First-principles data

When Ag4MgSn (space group Cmmm) is calculated with r2SCAN meta-GGA, the spectral extent of optical hyperbolicity is 0.00 eV and the absorptive part ε2 of the interband dielectric function averaged from 800 to 2500 nm is 24.

We ran r2SCAN meta-GGA on InMg3Pt12 (space group P4/mmm) and found that its interband contribution to ε2 at 0.5 eV is 59, its interband contribution to ε2 at 0.75 eV is 36, its interband contribution to ε2 at 1 eV is 33, its interband contribution to ε2 at 1.25 eV is 36, its interband contribution to ε2 at 1.5 eV is 31 and its interband contribution to ε2 at 2 eV is 33.

We ran r2SCAN meta-GGA on IrMnO4 (space group I41md) and found that its mean Mn spin magnetic moment including the spin polarization it induces is 2.03 Bohr magnetons.

When MgMn4O8 (space group Pc) is calculated with r²SCAN+U, the B/G is 2.34, the longitudinal sound velocity vL is 7.00 km s⁻¹, the transverse sound velocity is 3.65 km s⁻¹, the Debye velocity is 4.09 km s⁻¹, the Debye temperature is 547 K and the minimum lattice thermal conductivity is 1.6 W m-1 K-1.

We ran r2SCAN meta-GGA on La2PtRh2Si3 (space group Amm2) and found that its absorptive part ε2 of the interband dielectric function averaged from 800 to 2500 nm is 34.

When AgCaGe2Mg (space group I-4m2) is calculated with r2SCAN meta-GGA, the average Bader volume of Ca is 14.9 Å3, the average Bader volume of Mg is 6.5 Å3, the average Bader volume of Ag is 24.6 Å3 and the average Bader volume of Ge is 29.2 Å3.

We ran r²SCAN+U on CoCu2LaO7Ra2 (space group Pmmm) and found that its average volume per atom is 14.5 A^3/atom.

We ran HSE06 hybrid DFT on HgSSn (space group P21/m) and found that its theoretical Eg is 0.00 eV.

We ran HSE06 hybrid DFT on CdF2O6S2 (space group P-3) and found that its theoretical Eg is 6.56 eV.

When Al3Y2Zn4 (space group Cmce) is calculated with r2SCAN meta-GGA, the optical absorption per unit volume of a small spherical particle in water between 400 and 700 nm is 14 μm²/μm³ and the optical absorption per unit volume of a small spherical particle in water between 700 and 1350 nm is 4.4 μm²/μm³.

When BaCoO5Sm2 (space group Immm) is calculated with HSE06 hybrid DFT (remark: 4f levels left out), the theoretical direct gap Eg^dir is 3.09 eV.

We ran r²SCAN+rVV10 shifted to the HSE06 gap on Cl9K3Rh2 (space group P63/mmc) and found that its direct absorption edge (α = 1 μm⁻¹) is 3.04 eV, its theoretical E_onset − Eg is 0.10 eV, its direct absorption edge (α = 10 μm⁻¹) is 4.58 eV, its direct contribution to the absorption coefficient at 589 nm is 0.00 per μm and its theoretical maximum power conversion efficiency of a 0.5 μm thick solar cell from direct absorption is 4.0 %.

When BiHgI (space group C2/m) is calculated with r²SCAN+rVV10, the size of the I NMR quadrupolar coupling CQ is 344 MHz and the highest-frequency I NQR line is 102 MHz.

We ran r2SCAN meta-GGA on Bi3Ge3La10 (space group P-62m) and found that its average La Bader charge is 1.13 e, its average Ge Bader charge is -1.91 e and its average Bi Bader charge is -1.70 e.

When BaGaNiZn2 (space group P4/mmm) is calculated with r2SCAN meta-GGA, the bare Drude plasma energy is 3.51 eV, the smallest principal Drude plasma energy ħω_p is 3.22 eV, the lowest plasmon energy is 12.09 eV, the total solar absorptance of an opaque surface is 49 %, the fraction of daylight transmitted by a 10-nm-thick film is 17 % and the spectral extent of optical hyperbolicity is 0.00 eV.

When CeNaSe2 (space group R-3m) is calculated with HSE06 hybrid DFT, the theoretical direct gap Eg^dir is 3.01 eV.